DFT results

At the HSE level, Au(Al) in AlN (charge -1, spin 1/2, about C3v symmetry, nucleus: Al with 4 N at 1.86 to 1.91 Å, 3.11 Å from the atom with the most spin, mean of 3 alike) shows a quadrupole coupling eQVzz/h of ²⁷Al of 4.06 MHz, a field-gradient asymmetry η of 0.64, a net spin on the atom (in its Voronoi cell) of 0.001 electrons, a net s spin on the atom (in its PAW sphere) of -0.001 electrons, a net p spin on the atom (in its PAW sphere) of -0.002 electrons and a net d spin on the atom (in its PAW sphere) of 0.002 electrons.
At the r²SCAN on HSE06 geometries level, C on O's site next to Cl on O's site in α-Al2O3 (space group R-3c) (charge 0, spin 1/2, about C1 symmetry, nucleus: Al with 5 O at 1.89 to 2.06 Å and 1 C at 1.91 Å, 1.91 Å from the atom with the most spin) shows a quadrupole coupling eQVzz/h of ²⁷Al of -13.7 MHz and a net spin on the atom (in its Voronoi cell) of 0.012 electrons.